DFT results

When an In atom (bonded to 5 O; 3.78 Å from the defect) at an O vacancy with one H 3.7 Å away (charge +1; as H on metal; the missing O was bonded to 3 In and 1 Zn; the metals nearest to the vacant site are Zn at 1.6 Å, In at 2.1 Å, In at 2.6 Å, Zn at 3.0 Å and In at 3.0 Å) in amorphous mixed oxide of indium, gallium and zinc in the atomic proportions 5:1:3 is calculated with LAK on r2SCAN geometries (remark: such values missed their lab check, which had only other elements; a learned potential made the glass), the C_Q(¹¹⁵In) is -215 MHz.
We ran r2SCAN meta-GGA on an In atom (bonded to 6 O; 3.94 Å from the defect) at interstitial H (charge +1; as a hydroxyl; nearest metals Zn at 2.4 Å, In at 2.5 Å, Zn at 2.5 Å, Ga at 2.6 Å and Zn at 2.7 Å) in amorphous In-Ga-Zn oxide (In:Ga:Zn = 3:2:1) (remark: such values missed their lab check, which had only other elements; a learned potential made the glass) and found that its C_Q(¹¹⁵In) is 250 MHz and its asymmetry parameter η of the electric field gradient tensor is 0.49.
We ran HSE06 on r2SCAN geometries on an In atom (bonded to 5 O; 3.80 Å from the defect) at an O vacancy (charge +2; the missing O was bonded to 1 In, 2 Ga and 1 Zn; nearest metals In at 2.2 Å, Ga at 2.3 Å, Ga at 2.3 Å, Zn at 2.4 Å and Ga at 3.2 Å) in amorphous mixed oxide of indium, gallium and zinc in the atomic proportions 1:2:1 (remark: such values missed their lab check, which had only other elements; a learned potential made the glass; includes a lasting rearrangement of the glass) and found that its C_Q(¹¹⁵In) is -102 MHz.
We ran LAK on r2SCAN geometries on an In atom (bonded to 5 O; 3.85 Å from the defect) at an O vacancy holding one H (charge -1; as H on metal; the missing O was bonded to 4 In; nearest metals In at 1.7 Å, In at 2.3 Å, In at 2.4 Å, In at 2.7 Å and In at 3.2 Å) in amorphous indium-gallium oxide (3:1 In:Ga) (remark: such values missed their lab check, which had only other elements; a learned potential made the glass; it may ionize in a larger cell; metals trap two of the electrons, and in HSE06 such forms are almost never as stable as charge +1) and found that its C_Q(¹¹⁵In) is 342 MHz.
We ran LAK on r2SCAN geometries on an In atom (bonded to 6 O; 3.57 Å from the defect) at an O vacancy (charge +2; the missing O was bonded to 2 In and 1 Zn; nearest metals Zn at 1.5 Å, In at 2.1 Å, Zn at 2.7 Å, In at 2.9 Å and Zn at 3.1 Å) in amorphous indium-zinc oxide (2:1 In:Zn) (remark: such values missed their lab check, which had only other elements; a learned potential made the glass) and found that its C_Q(¹¹⁵In) is -149 MHz.
We ran LAK on r2SCAN geometries on an In atom (bonded to 5 O; 3.11 Å from the defect) at interstitial H (charge +1; as a hydroxyl; nearest metals Ga at 2.4 Å, Ga at 2.5 Å, In at 2.7 Å, Ga at 2.9 Å and Ga at 3.0 Å) in amorphous mixed oxide of indium, gallium and zinc in the atomic proportions 2:3:1 (remark: such values missed their lab check, which had only other elements; a learned potential made the glass) and found that its C_Q(¹¹⁵In) is 199 MHz.
When an In atom (bonded to 4 O at 2.04 to 2.08 Å) in amorphous In-Ga oxide (In:Ga = 2:1) (defect-free, quenched sample 7) is calculated with LAK on r2SCAN geometries (remark: such values missed their lab check, which had only other elements; a learned potential made the glass), the C_Q(¹¹⁵In) is -149 MHz.
When an In atom (bonded to 6 O at 2.12 to 2.28 Å) in amorphous In-Ga oxide (In:Ga = 1:1) (defect-free, quenched sample 6) is calculated with LAK on r2SCAN geometries (remark: such values missed their lab check, which had only other elements; a learned potential made the glass), the C_Q(¹¹⁵In) is -153 MHz.